First-principles data

When a neutral O vacancy (next to 1 Ti and 1 Zr) in Pb3Zr2TiO9 (P3m1) (30-atom cell, from the pure elements) is calculated with SOGGA (remark: doubtful: it includes the strain energy of another functional's geometry), the defect formation enthalpy ΔHf is 4.77 eV.